Relaxed structures from a DFT study of Al on Si's site next to Al on Si's site in Si (Fd-3m)

They can include metastable forms and reference structures, such as a clean host or a free molecule. Learned potentials proposed many of the starting structures, and made any amorphous part.

A periodic cell (Al2Si214), relaxed in HSE06:
216
Lattice="16.3327 0 0 0 0 16.3327 0 -16.3327 0" pbc="T T T"
Si 0.682 -15.651 0.68
Si 11.575 -15.654 0.671
Si 6.137 -15.648 0.685
Si 3.407 -12.923 0.683
Si 8.851 -12.929 0.677
Si 14.293 -12.936 0.671
Si 0.681 -10.206 0.682
Si 6.126 -10.206 0.683
Si 11.568 -10.212 0.677
Si 3.402 -7.482 0.69
Si 8.845 -7.487 0.683
Si 14.287 -7.498 0.685
Si 0.68 -4.766 0.685
Si 6.121 -4.763 0.69
Si 11.562 -4.768 0.683
Si 3.405 -2.041 0.685
Si 8.846 -2.042 0.682
Si 14.29 -2.043 0.68
Si 4.77 -14.286 2.039
Si 10.212 -14.292 2.032
Si 15.653 -14.289 2.037
Si 2.046 -11.557 2.037
Si 7.488 -11.568 2.039
Si 12.931 -11.573 2.032
Si 4.764 -8.843 2.045
Si 10.207 -8.849 2.039
Si 15.651 -8.848 2.04
Si 7.482 -6.125 2.045
Si 12.925 -6.131 2.039
Si 10.196 -3.407 2.037
Si 15.65 -3.404 2.042
Si 2.043 -0.679 2.042
Si 7.487 -0.679 2.04
Si 12.928 -0.681 2.037
Si 2.04 -6.119 2.051
Si 4.758 -3.401 2.051
Si 3.406 -15.645 3.396
Si 8.843 -15.648 3.391
Si 14.288 -15.649 3.397
Si 0.68 -12.912 3.384
Si 6.125 -12.924 3.402
Si 11.568 -12.929 3.394
Si 3.402 -10.199 3.407
Si 8.845 -10.206 3.402
Si 14.287 -10.204 3.391
Si 0.677 -7.487 3.402
Si 6.119 -7.48 3.408
Si 11.563 -7.486 3.402
Si 3.392 -4.753 3.419
Si 8.838 -4.763 3.407
Si 14.284 -4.767 3.396
Si 0.676 -2.037 3.401
Si 6.126 -2.038 3.402
Si 11.551 -2.041 3.385
Si 2.046 -14.263 4.735
Si 15.653 -11.551 4.745
Si 12.902 -3.407 4.735
Si 10.19 -0.681 4.746
Si 7.488 -14.286 4.757
Si 12.927 -14.288 4.757
Si 4.765 -11.561 4.763
Si 10.208 -11.569 4.758
Si 2.04 -8.837 4.769
Si 7.482 -8.843 4.763
Si 12.925 -8.849 4.757
Si 4.756 -6.117 4.772
Si 10.2 -6.126 4.763
Si 15.643 -6.13 4.758
Si 2.026 -3.387 4.783
Si 7.476 -3.401 4.769
Si 4.769 -0.671 4.758
Si 15.649 -0.677 4.759
Si 0.678 -15.607 6.081
Si 6.131 -15.645 6.122
Si 11.54 -15.648 6.097
Si 3.406 -12.923 6.121
Si 8.844 -12.923 6.12
Si 14.287 -12.901 6.097
Si 0.68 -10.204 6.123
Si 6.121 -10.199 6.126
Si 11.562 -10.205 6.12
Si 3.392 -7.469 6.135
Si 8.838 -7.482 6.126
Si 14.284 -7.492 6.122
Si 0.653 -4.76 6.129
Si 6.108 -4.753 6.135
Si 11.562 -4.767 6.121
Si 3.399 -2.014 6.128
Si 8.843 -2.041 6.123
Si 14.246 -2.039 6.081
Si 15.655 -14.247 7.441
Si 12.886 -0.683 7.441
Si 4.792 -14.263 7.481
Si 10.201 -14.288 7.479
Si 2.044 -11.563 7.483
Si 7.49 -11.557 7.481
Si 12.927 -11.562 7.479
Si 10.196 -8.851 7.481
Si 4.758 -8.837 7.487
Si 15.65 -8.846 7.485
Si 12.902 -6.153 7.481
Si 2.026 -6.105 7.502
Si 7.476 -6.119 7.487
Si 4.744 -3.387 7.502
Si 10.202 -3.405 7.483
Si 15.522 -3.436 7.452
Si 7.485 -0.679 7.485
Si 2.075 -0.55 7.452
Si 14.258 -15.619 8.716
Al 0.871 -2.232 8.656
Si 8.847 -15.651 8.845
Si 3.447 -15.607 8.849
Si 0.684 -12.925 8.843
Si 6.143 -12.912 8.847
Si 11.563 -12.924 8.838
Si 3.405 -10.204 8.847
Si 8.846 -10.206 8.846
Si 14.29 -10.208 8.845
Si 6.126 -7.487 8.85
Si 11.551 -7.504 8.847
Si 8.843 -4.766 8.847
Si 14.246 -4.808 8.849
Si 11.564 -2.045 8.843
Si 0.676 -7.487 8.851
Si 3.399 -4.76 8.874
Si 6.126 -2.037 8.851
Si 7.49 -14.289 10.207
Si 12.934 -14.295 10.18
Si 2.086 -14.247 10.205
Si 4.782 -11.551 10.207
Si 10.207 -11.568 10.205
Si 15.656 -11.567 10.204
Si 12.928 -8.851 10.207
Si 2.043 -8.846 10.21
Si 7.487 -8.848 10.209
Si 4.769 -6.13 10.217
Si 10.19 -6.143 10.207
Si 15.649 -6.13 10.211
Si 7.485 -3.404 10.21
Si 12.886 -3.447 10.205
Si 4.769 -0.677 10.211
Si 10.206 -0.685 10.204
Si 2.075 -3.436 10.338
Al 15.462 -0.491 10.398
Si 11.589 -15.668 11.553
Si 0.811 -15.619 11.602
Si 6.13 -15.649 11.572
Si 3.431 -12.901 11.573
Si 8.857 -12.936 11.567
Si 14.307 -12.95 11.553
Si 0.682 -10.208 11.57
Si 6.137 -10.204 11.573
Si 11.575 -10.218 11.567
Si 3.406 -7.492 11.576
Si 8.843 -7.498 11.573
Si 14.288 -7.491 11.572
Si 0.678 -4.808 11.614
Si 6.131 -4.767 11.576
Si 11.54 -4.792 11.573
Si 14.258 -2.172 11.602
Si 3.447 -2.039 11.614
Si 8.847 -2.043 11.57
Si 4.771 -14.288 12.933
Si 10.225 -14.302 12.919
Si 15.68 -14.295 12.926
Si 2.048 -11.562 12.933
Si 7.495 -11.573 12.929
Si 12.941 -11.586 12.919
Si 10.212 -8.856 12.929
Si 15.653 -8.851 12.932
Si 4.77 -8.849 12.934
Si 7.488 -6.131 12.935
Si 12.927 -6.132 12.933
Si 10.201 -3.409 12.933
Si 7.49 -0.681 12.932
Si 12.934 -0.708 12.926
Si 2.046 -6.153 12.958
Si 4.792 -3.407 12.958
Si 15.655 -3.447 12.974
Si 2.086 -0.683 12.974
Si 8.857 -15.654 14.285
Si 14.307 -15.668 14.271
Si 3.431 -15.648 14.32
Si 0.69 -12.924 14.297
Si 6.133 -12.929 14.292
Si 11.577 -12.938 14.283
Si 3.407 -10.205 14.298
Si 8.851 -10.212 14.292
Si 14.293 -10.218 14.285
Si 0.68 -7.504 14.309
Si 6.125 -7.486 14.297
Si 11.568 -7.494 14.292
Si 3.406 -4.767 14.298
Si 8.844 -4.768 14.298
Si 14.287 -4.792 14.32
Si 11.563 -2.051 14.297
Si 0.684 -2.045 14.296
Si 6.143 -2.041 14.309
Si 7.495 -14.292 15.648
Si 12.941 -14.302 15.635
Si 10.214 -11.575 15.646
Si 12.931 -8.856 15.648
Si 2.048 -14.288 15.659
Si 4.77 -11.569 15.652
Si 15.655 -11.568 15.653
Si 2.046 -8.851 15.664
Si 7.488 -8.849 15.653
Si 4.765 -6.126 15.66
Si 10.208 -6.131 15.652
Si 15.653 -6.143 15.67
Si 2.044 -3.405 15.658
Si 7.49 -3.407 15.664
Si 12.927 -3.409 15.659
Si 4.782 -0.681 15.67
Si 10.207 -0.683 15.653
Si 15.656 -0.685 15.654

A periodic cell (Al2Si214, charge -2), relaxed in HSE06:
216
Lattice="16.3327 0 0 0 0 16.3327 0 -16.3327 0" pbc="T T T"
Si 0.68 -15.653 0.678
Si 6.13 -15.651 0.684
Si 11.571 -15.651 0.679
Si 3.403 -12.93 0.68
Si 8.848 -12.93 0.679
Si 14.291 -12.931 0.679
Si 0.681 -10.203 0.685
Si 6.124 -10.208 0.68
Si 11.569 -10.209 0.679
Si 3.403 -7.484 0.68
Si 8.847 -7.485 0.68
Si 14.29 -7.49 0.684
Si 0.681 -4.763 0.68
Si 6.123 -4.764 0.68
Si 11.57 -4.763 0.68
Si 3.402 -2.042 0.68
Si 8.842 -2.042 0.685
Si 14.292 -2.041 0.678
Si 4.763 -14.291 2.041
Si 10.21 -14.291 2.041
Si 15.652 -14.292 2.041
Si 2.043 -11.564 2.037
Si 7.486 -11.57 2.041
Si 12.93 -11.571 2.041
Si 15.652 -8.852 2.036
Si 4.764 -8.845 2.042
Si 10.209 -8.847 2.041
Si 2.042 -6.123 2.042
Si 7.485 -6.124 2.042
Si 12.93 -6.124 2.041
Si 4.763 -3.403 2.042
Si 10.203 -3.403 2.037
Si 15.653 -3.401 2.043
Si 2.041 -0.681 2.043
Si 7.491 -0.68 2.036
Si 12.931 -0.68 2.041
Si 3.404 -15.651 3.403
Si 8.843 -15.651 3.397
Si 14.296 -15.656 3.408
Si 0.682 -12.92 3.393
Si 6.124 -12.93 3.403
Si 11.571 -12.932 3.404
Si 3.403 -10.207 3.404
Si 8.847 -10.208 3.403
Si 14.29 -10.204 3.397
Si 0.68 -7.5 3.388
Si 6.122 -7.483 3.405
Si 11.57 -7.485 3.403
Si 3.397 -4.757 3.408
Si 8.847 -4.764 3.404
Si 14.291 -4.765 3.403
Si 0.68 -2.041 3.409
Si 6.139 -2.041 3.388
Si 11.56 -2.043 3.393
Si 15.659 -6.147 4.74
Si 4.786 -0.687 4.741
Si 2.033 -14.282 4.753
Si 7.486 -14.291 4.764
Si 12.931 -14.292 4.766
Si 4.762 -11.57 4.765
Si 10.209 -11.57 4.764
Si 15.651 -11.56 4.754
Si 2.042 -8.846 4.765
Si 7.485 -8.846 4.764
Si 12.93 -8.846 4.764
Si 4.76 -6.121 4.767
Si 10.21 -6.123 4.765
Si 2.039 -3.4 4.777
Si 7.485 -3.403 4.765
Si 12.922 -3.394 4.753
Si 10.199 -0.679 4.754
Si 15.654 -0.682 4.777
Si 6.124 -15.651 6.123
Si 11.559 -15.661 6.115
Si 0.695 -15.641 6.121
Si 3.402 -12.933 6.125
Si 8.847 -12.93 6.124
Si 14.3 -12.92 6.116
Si 0.681 -10.208 6.125
Si 6.123 -10.208 6.124
Si 11.57 -10.208 6.124
Si 3.397 -7.479 6.13
Si 8.847 -7.484 6.124
Si 14.291 -7.484 6.123
Si 0.656 -4.786 6.102
Si 6.119 -4.757 6.13
Si 11.572 -4.762 6.125
Si 14.28 -2.055 6.121
Si 3.425 -2.017 6.102
Si 8.847 -2.042 6.125
Si 15.628 -3.447 7.441
Si 2.086 -0.655 7.441
Si 4.774 -14.282 7.494
Si 10.209 -14.29 7.485
Si 15.638 -14.288 7.474
Si 2.037 -11.575 7.489
Si 7.49 -11.564 7.484
Si 12.929 -11.57 7.485
Si 10.203 -8.85 7.484
Si 4.763 -8.846 7.485
Si 15.653 -8.845 7.486
Si 2.039 -6.111 7.488
Si 7.485 -6.123 7.485
Si 12.922 -6.134 7.494
Si 4.751 -3.4 7.488
Si 10.214 -3.398 7.49
Si 7.484 -0.681 7.486
Si 12.927 -0.666 7.474
Si 8.849 -15.653 8.847
Si 3.406 -15.641 8.832
Si 14.247 -15.607 8.821
Si 0.679 -12.944 8.848
Si 6.134 -12.92 8.845
Si 3.402 -10.208 8.846
Si 8.842 -10.203 8.846
Si 14.292 -10.21 8.847
Si 0.68 -7.479 8.847
Si 6.139 -7.5 8.847
Si 11.56 -7.495 8.845
Si 8.848 -4.763 8.846
Si 14.28 -4.766 8.832
Al 0.712 -2.073 8.815
Si 6.119 -2.041 8.847
Si 11.583 -2.04 8.848
Si 11.547 -12.907 8.853
Si 3.425 -4.785 8.871
Si 2.053 -14.288 10.222
Si 7.486 -14.292 10.208
Si 12.908 -14.269 10.183
Si 4.773 -11.56 10.209
Si 10.194 -11.554 10.207
Si 15.653 -11.575 10.207
Si 7.491 -8.852 10.208
Si 2.041 -8.845 10.207
Si 12.931 -8.846 10.208
Si 4.786 -6.147 10.2
Si 10.199 -6.134 10.209
Si 15.654 -6.111 10.206
Si 2.086 -3.447 10.232
Si 7.484 -3.401 10.207
Si 12.927 -3.414 10.221
Si 4.75 -0.682 10.206
Si 10.214 -0.681 10.207
Al 15.62 -0.649 10.238
Si 6.119 -15.656 11.564
Si 11.582 -15.655 11.566
Si 0.705 -15.608 11.613
Si 3.411 -12.92 11.56
Si 8.848 -12.931 11.569
Si 14.294 -12.943 11.566
Si 0.68 -10.21 11.567
Si 6.13 -10.204 11.569
Si 11.57 -10.209 11.569
Si 3.404 -7.484 11.569
Si 8.843 -7.491 11.569
Si 14.296 -7.48 11.564
Si 0.695 -4.766 11.579
Si 6.124 -4.765 11.569
Si 11.559 -4.772 11.56
Si 3.406 -2.055 11.58
Si 14.247 -2.066 11.613
Si 8.849 -2.041 11.567
Si 4.761 -14.292 12.929
Si 10.214 -14.297 12.923
Si 2.042 -11.57 12.931
Si 7.486 -11.571 12.93
Si 12.936 -11.575 12.923
Si 4.763 -8.846 12.929
Si 10.21 -8.847 12.93
Si 15.652 -8.846 12.929
Si 2.033 -6.134 12.938
Si 7.486 -6.124 12.929
Si 12.931 -6.121 12.928
Si 4.774 -3.394 12.938
Si 10.209 -3.403 12.931
Si 15.638 -3.413 12.932
Si 2.053 -0.666 12.932
Si 7.486 -0.68 12.929
Si 15.677 -14.269 12.951
Si 12.908 -0.705 12.952
Si 3.411 -15.66 14.3
Si 8.848 -15.651 14.289
Si 14.294 -15.655 14.277
Si 0.674 -12.907 14.313
Si 6.123 -12.932 14.289
Si 11.573 -12.933 14.287
Si 3.403 -10.208 14.29
Si 8.848 -10.209 14.29
Si 14.291 -10.209 14.289
Si 0.682 -7.495 14.3
Si 6.124 -7.485 14.29
Si 11.571 -7.484 14.289
Si 3.402 -4.762 14.287
Si 8.847 -4.763 14.29
Si 14.3 -4.772 14.3
Si 0.679 -2.04 14.277
Si 6.134 -2.043 14.3
Si 11.547 -2.034 14.313
Si 7.486 -14.291 15.65
Si 12.936 -14.297 15.645
Si 10.211 -11.571 15.649
Si 12.93 -8.847 15.65
Si 4.762 -6.123 15.65
Si 2.037 -3.398 15.646
Si 15.653 -0.681 15.645
Si 2.042 -14.289 15.651
Si 4.763 -11.57 15.651
Si 15.653 -11.554 15.666
Si 2.043 -8.85 15.656
Si 7.486 -8.847 15.651
Si 10.209 -6.124 15.651
Si 15.651 -6.134 15.661
Si 7.49 -3.404 15.656
Si 12.929 -3.403 15.651
Si 4.773 -0.679 15.661
Si 10.193 -0.681 15.666
